Simulation summary

r2SCAN+U run on SrNi2V2O8 (R-3), at 300 K finished: lattice thermal conductivity (a) = 2.3 W/(m K), lattice thermal conductivity (b) = 2.3 W/(m K)